HfCp2Cl adsorbed on Si-terminated HfSi(210) (axes b < c < a) | rev-vdW-DF2 | longest C-C bond length in the adsorbate 1.44 angstrom | r(Hf–Cl) within the adsorbate 2.54 angstrom
rearranged form of fluorinated hexagonal La2O3(0001), with F, after replacing 1.7 O per nm² by 2 F each, removal of one surface atom as LaF3(g), A = 1.20 nm² per surface cell | RPBE//r2SCAN+rVV10 (remark: not checked against measurements; an upper bound) | energy required for removal at the least strongly held site found, any ligands being taken from the surface 2.40 eV
regular Al-O bond near the interface of Al2O3 on GaN(0001), 1.1 Å into the amorphous Al2O3 from interface 2, the N face, (000-1), of GaN against Al2O3, total charge 0, reaction: among the atoms of Al-O + HF, a step that breaks Al-O and O-H and forms Al-O and O-H | r2SCAN+rVV10 (remark: one path at one site in one model; not checked against measurements) | relative energy of the initial state (zero: separated neutral site and HF gas molecule) -0.31 eV | E_FS − E(site⁰) − E(HF, gas) 0.07 eV
LiF(100), reaction Li* + F* + Htfac(g) → Li vacancy + Li(tfac)(g) + HF(g) (tfac = trifluoroacetylacetonate) at a top Li atom (originally bonded to 5 F), 1.18 nm² cell | ωB97M-V//r2SCAN+rVV10 (remark: r2SCAN+rVV10 missed its lab check on which materials etch) | energy change of the overall reaction per etched atom 3.16 eV
In-Ga-Zn oxide (amorphous, 3:2:1 metal atomic ratio), O atom (neighbours Ga at 1.90 Å (which has 5 O), In at 2.15 Å (6 O), Zn at 2.20 Å (5 O), In at 2.27 Å (5 O)), defect-free quenched configuration #3, spectral broadening 1 eV, measured ZnO peak used as the energy calibration standard | r2SCAN with half a core hole (remark: not checked against measurements; a learned potential made the glass) | O K-edge absorption cross section at the 1st of 4 peaks 1.25 Mb | O K-edge XANES peak height (absolute cross section, 2nd of 4 peaks) 0.76 Mb | oxygen K-edge X-ray absorption cross section at peak 3 of 4 0.73 Mb | photoabsorption cross-section σ at O K-edge peak 4 of 4 0.52 Mb
a-InGaO (In:Ga = 1:1), In atom (bonded to 5 O; 3.96 Å from the defect) at interstitial H (charge -1; as H on metal; nearest metals In at 1.8 Å, Ga at 2.9 Å, Ga at 3.0 Å, Ga at 3.2 Å and Ga at 3.3 Å) | DFT-r2SCAN (remark: not checked against measurements; a learned potential made the glass; usually not the lowest form at this charge; without the cell's charged background, about 0.2 eV higher per unit of positive charge; with the core hole its sign may differ) | initial-state In 1s core-level shift (CLS) from the mean In binding energy in the defect-free film -0.06 eV | change in the atom's initial-state In 1s binding energy on introducing the defect 0.01 eV
the aqueous cleavage of the Si-C bond of SiF3-CH=CH2 (a cluster model of a low-k film, as made or after a plasma) by water, 3 further explicit waters, in pure water, associative path | LC-ωPBE-D3(BJ)/SMD//B3LYP-D4 (remark: this method missed its lab check) | Gibbs free energy of activation ΔG‡ at 25 °C for the greatest climb from the reactants or any previously reached minimum 114.8 kJ/mol | common logarithm of the transition-state theory (TST) rate per bond per second in pure water at 25 °C -7.3
cubic CaF2, point defect Ge_i, lowest-energy state along the hop path | DFT-HSE06 (remark: not checked against measurements) | algebraically smallest eigenvalue of P_ij, the elastic dipole tensor, in the 0 charge state (positive if the crystal expands) 18.5 eV | intermediate eigenvalue of the elastic dipole tensor in charge state 0 (positive for lattice expansion) 18.5 eV | elastic dipole tensor, max. principal value (q = 0, > 0 for expansion) 19.1 eV
antiparallel MgCl2/PtSe2 heterobilayer (MgCl2 on top) at the midpoint between the AbC AcB and AbC BaC stackings, site letters run upward, cations lowercase and anions uppercase, layers constrained to equal in-plane lattice constants | rev-vdW-DF2 (remark: not checked against measurements) | electrostatic potential step Δφ across the slab (vacuum above minus below) 173.6 mV
In-Ga-Zn oxide (amorphous, 2:1:3 metal atomic ratio), O atom (bonded to 2 In and 2 Zn; 2.79 Å from the defect) at an O vacancy with one H 3.7 Å away (charge +1; as H on metal; the missing O was bonded to 3 In and 2 Zn; the metals nearest to the vacant site are Zn at 2.2 Å, In at 2.2 Å, In at 2.3 Å, In at 2.5 Å and Zn at 2.5 Å) | HSE06 on r2SCAN geometries (remark: such values missed their lab check; a learned potential made the glass) | ¹⁷O quadrupole coupling constant (C_Q) -3.41 MHz
hydroxylated monoclinic ZrO2(-111) surface (4.5 bridging OH/nm²), C atom (bonded to H and 2 C; one of 3 alike) of intact adsorbed HfCp(NMe2)3, θ = 0.75 nm⁻² | r2SCAN on r2SCAN+rVV10 geometries (remark: partly dissociated, with a bond stretched by over 18%; at best metastable, as a reacted form is lower; a bond of the surface opens) | C Bader charge (ground state) -0.15 e | C Bader charge (core-hole state, incl. hole charge) -1.26 e | increase in the adsorbate's Bader electron population with the core hole (an overestimate of the charge transfer) 0.14 | spread of the C 1s initial-state shifts across like atoms (highest minus lowest) 0.12 eV
clean (001) surface of anatase TiO2, etch step *Ti + *OH + HCl(g) → *Ti-Cl + H2O(g) (HCl turning OH into H2O; once the site has reacted with 1 HCl), A = 1.28 nm² per surface cell | r2SCAN+rVV10 (remark: the path doesn't form the gaseous product; the saddle covers only a later part of the step; the surface is metastable, as it has a lower form) | q_Bader(O, reacting atom) at the TS -1.17 e | q_Bader(Cl, reacting atom) at the TS -0.32 e | q_Bader(H, reacting atom) at the TS 0.38 e
hydroxylated α-Al2O3(0001), with 15.3 bridging OH per nm², N atom (in a molecule with no bond to the surface; bonded to H and 2 Si; donating an H bond to O) of intact adsorbed SiMe3(NHSiMe3), coverage 0.73 per nm² | PBEsol ΔSCF on r2SCAN+rVV10 geometries (remark: its lab check passed, but had no case like this) | N 1s core ionization energy (relative to the vacuum level of the surface with no adsorbate, calibrated using one experimental peak) 402.03 eV
NH3-mediated hydrolytic Ge–Ge scission of GeH2(OH)-GeH3, a cluster model for germanium, in water, 3 additional explicit water molecules, 1 M etchant, associative mechanism | LC-ωPBE-D3(BJ)/SMD//B3LYP-D4 (remark: this method missed its lab check; in ωB97M-V/SMD it lies below a neighboring minimum, so is no barrier from that side) | Gibbs energy of activation for TS1 measured from the separated reactants (Ge-O formation and H transfer, 25 °C) 45.8 kJ/mol
Br-doped 2H-WSe2 (P63/mmc, 6.25% of Se sites substituted, 2.0×10²¹ cm⁻³), periodically doped bulk layered solid, neutral dopants, cell held at the pristine r2SCAN+rVV10 size and shape, no spin-orbit interaction | r2SCAN on r2SCAN+rVV10 geometries (remark: the same calculation in HSE06 missed its lab check) | rigid-band optical mass m*_opt along c of the undoped crystal at matched electron density 0.604 m₀ | conductivity effective mass perpendicular to c (pristine host, rigid-band model, same electron density) 0.652 m₀
4H-SiC, P_C-Ti_Si complex, ground-state configuration in each charge state | DFT-r2SCAN (remark: not checked against measurements) | lowest principal value of the elastic dipole tensor for q = +1, E_F = E_VBM (positive = expansive) 6.8 eV | intermediate principal component of the defect elastic dipole in charge state +1, Fermi energy at the valence-band maximum, positive for a defect that expands the host 29.7 eV | maximum principal elastic dipole, charge +1, E_F − E_VBM = 0 (positive for expansion) 29.7 eV
the gas-phase dissociation MnCp(CO)(NCMe) → Mn(CO)(NCMe) + Cp, NCMe: acetonitrile | ωB97M-V//ωB97X-D3(BJ) (remark: not checked against measurements; a ground state's spin is unsure; spin-contaminated) | bond dissociation energy D_0 3.07 eV
Aurivillius-phase SrBi2Ta2O9 in #36, point defect Cr_i | DFT-r2SCAN | nearest-neighbor Cr-O distance (charge state +6) 1.64 angstrom | nearest-neighbor Cr-O distance (charge state +5) 1.63 angstrom | nearest-neighbor Cr-O distance (charge state +4) 1.74 angstrom | nearest-neighbor Cr-O distance (charge state +3) 1.85 angstrom | nearest-neighbor Cr-O distance (charge state +2) 1.94 angstrom | nearest-neighbor Cr-O distance (charge state +1) 1.94 angstrom
amorphous InGaZnO4 of low density (5.53 g/cm³), O atom (bonded to 2 Ga and 1 Zn; 2.88 Å from the defect) at an O vacancy with one H 2.5 Å away (charge -1; as H on metal; the missing O was bonded to 4 In; the metals nearest to the vacant site are In at 1.9 Å, In at 2.0 Å, In at 2.5 Å, In at 2.7 Å and Ga at 3.6 Å) | LAK on r2SCAN geometries (remark: such values missed their lab check; a learned potential made the glass; metals trap two of the electrons, and in HSE06 such forms are almost never as stable as charge +1; includes a lasting rearrangement of the glass) | ¹⁷O quadrupole coupling constant (C_Q) 5.56 MHz
glassy Nb2O5, reaction Nb-O + HF → Nb-F + H-O of one molecule with one Nb-O bond, single reaction site picked for a low TS: breaking bond 1.79 Å, first shell of attacked Nb 6 O, first shell of leaving O 2 Nb, angle at leaving atom 144° | PBE0-D3(BJ) on r2SCAN+rVV10 geometries (remark: the same calculation in r2SCAN+rVV10 missed its lab check on reaction energies; a learned potential made the glass; other bonds change too; the search is unsure in glasses with a metal; the molecule falls apart with no barrier; the attacked bond doesn't fully break) | Δ_rE relative to the infinitely separated molecule and glass, negative if exoergic -0.73 eV
a single Au adatom at an A step (with a square microfacet) of Zn(0001) | transition-state theory on RPBE with r2SCAN+rVV10's prefactor (remark: the same calculation in r2SCAN+rVV10 missed its lab check on barriers; probably depends on the cell's size; the prefactor is assumed, and may be tenfold off; only a scale, as the barrier is under 3 kT) | push-out rate per path for descending the step at 25 °C 3e+11 s⁻¹ | push-out rate per path for descending the step at 100 °C 4.1e+11 s⁻¹ | push-out rate per path for descending the step at 250 °C 5.6e+11 s⁻¹ | push-out rate per path for descending the step at 400 °C 6.8e+11 s⁻¹
monoclinic (P21/c) ZrO2 with Ba on 3.12% of the cation sites and W on 3.12% of the cation sites, stress-free, one quasi-random Zr30BaWO64 cell | DFT (LDA) (remark: not checked against measurements) | calculated E_gap (counting any defect levels) 2.1 eV
amorphous Ga2O3, Ga atom (bonded to 4 O; 3.57 Å from the defect) at an O vacancy (charge +2; the missing O was bonded to 3 Ga; nearest metals Ga at 2.2 Å, Ga at 2.5 Å, Ga at 2.5 Å, Ga at 3.0 Å and Ga at 3.6 Å) | LAK on r2SCAN geometries (remark: such values missed their lab check; a learned potential made the glass) | ⁷¹Ga quadrupole coupling C_Q (eQV_zz/h) 19.4 MHz
elementary step CH3CH2OH* → CH3CHOH* + H* on EtCp-covered Ir(111) (1.9 EtCp nm⁻²), lateral cell area: 1.61 nm² | r2SCAN+rVV10//rev-vdW-DF2 (remark: the same calculation in rev-vdW-DF2 missed its lab check on clean surfaces' barriers; any barrier to entering the layer is left out) | saddle-point energy with respect to the gaseous reactant -0.12 eV
ScAl in #221, vacancy-mediated Ir diffusion, Sc-site substitutional–vacancy pair, vacancy also on the Sc site | RPBE on r2SCAN geometries (remark: the same calculation in r2SCAN missed its lab check; may not be converged with the cell's size) | E_a for diffusion at constant c_v 1.02 eV
SiCl4 adsorbed on (100)-oriented, Co/Si-terminated CoSi after predeposition of 20.5 Co atoms per nm², lateral cell area: 1.17 nm² | rev-vdW-DF2 | Bader net charge Q_ads -0.04 e | work function shift upon adsorption -0.68 eV | maximum harmonic vibrational wavenumber of the adsorbate 599 cm-1
monolayer puckered GeSe (free-standing) containing Si_Ge | r2SCAN+rVV10 (remark: a lower bound, as the guest's own compounds aren't counted; not checked against measurements) | neutral defect formation energy (Ge-rich, Si from diamond-structure Si) 0.49 eV | neutral defect formation energy (Se-rich, Si from diamond-structure Si) 0.32 eV
TiN in #225, vacancy-mediated Rh diffusion, N-site substitutional–vacancy pair, vacancy also on the N site | DFT-r2SCAN | Bader atomic charge of rhodium in the transition-state configuration -1.19 e | magnetic moment of Rh at the transition state 0 Bohr magnetons | V_rel (saddle point) 19.7 Å^3 | shortest Rh–N separation in the transition-state geometry 2.15 angstrom | shortest Rh–Ti separation in the transition-state geometry 2.22 angstrom
a-HfO2-coated a-Al2O3, O atom (bonded to 3 Hf at 2.05 to 2.14 Å; 5.1 Å from the defect's centre; 5.8 Å into the amorphous HfO2 from the other interface) at an O vacancy (charge 0; 5.1 Å into the amorphous HfO2 from the interface) in a stack | PBEsol ΔSCF on HSE06 geometries (remark: atoms' shifts narrowly missed their lab check; one small model of the interface) | oxygen 1s binding energy minus its average over the interior of the amorphous HfO2 lacking the defect -0.38 eV | initial-state component of the O 1s binding-energy shift, referenced to the average peak position inside the pristine a-HfO2 -0.36 eV | final-state term in ΔE_B(O 1s), taking the interior mean of the defect-free amorphous HfO2 as zero -0.02 eV
wurtzite AlN in P63mc, Mg on Al's site next to Si on Al's site, charge +1, spin 1/2, about C1 symmetry, nucleus: Al with 4 N at 1.86 to 1.91 Å, 1.9 Å from the atom with the most spin | r2SCAN on HSE06 geometries (remark: the sign means little, as η is near 1) | ²⁷Al nuclear quadrupole coupling constant (NQCC) -4.27 MHz
diamond (C), N_C-N_C complex, charge +1, spin 1/2, about D3d symmetry, nucleus: C with 1 N at 1.48 Å and 3 C at 1.53 to 1.55 Å, 1.48 Å from the atom with the most spin, mean of 6 alike | DD-PBE0 on HSE06 geometries | ¹³C Fermi contact term a -12.0 MHz | b(¹³C) (where A∥ = a + 2b) 1.35 MHz | N↑ − N↓ in the atom's Voronoi cell -0.004 electrons
H/Si(100)-(2×1) at 1 ML coverage (one H on each dimerized Si), gain peak (mostly the C-C stretch of CH bonded to two C) in the infrared difference spectrum (after less before, reacting groups only, field normal to the surface, 20 cm-1 line width) of the step Si-H* + CoCp2 → Si-C5H5* + CoH(C5H5), A_cell = 1.2 nm² | r2SCAN+rVV10 (remark: not checked against measurements; the product may have lower forms) | per-cell gain in infrared absorption intensity, given as that of one equally tall line 1.0 km/mol